DFT-r2SCAN gives Ti2VSi5Sb (Pmmn) a net moment of 0.0 μB per atom.